## amorphous HfO2 slab, bare before O was replaced by 2 Cl at 5.0 per nm², recoil ejection of HfCl4 from the surface, outward-normal kick to the whole HfCl4 group incl. shared ligands, 1 Hf-O, 1 Hf-Cl and 1 Cl-Hf bonds to the surface, Hf 1.94 Å below the highest atom, 1.19 nm² cell, 0 K, one trajectory, 2.581 eV recoil
r²SCAN molecular dynamics results
remark: may be off, as the trajectory didn't conserve energy well; a learned potential made the glass
Ek of HfCl4 normal to the surface (t = 44.04 fs): 1.68 eV
Ek of HfCl4 normal to the surface (t = 104.04 fs): 0.98 eV
Ek of HfCl4 normal to the surface (t = 170.04 fs): 0.76 eV
Ek of HfCl4 normal to the surface (t = 254.04 fs): 0.47 eV
Ek of HfCl4 normal to the surface (t = 353.03 fs): 0.40 eV
Ek of HfCl4 normal to the surface (t = 458.03 fs): 0.35 eV